* MnFe2Ni4Ga (space group Amm2): PET-OMat-S (machine-learned potential) (remark: doubtful: the cell and its end members may not have kept one structure) energy of mixing from MnFe6Ga and MnNi6Ga in the P-6m2 structure -1.414 meV/atom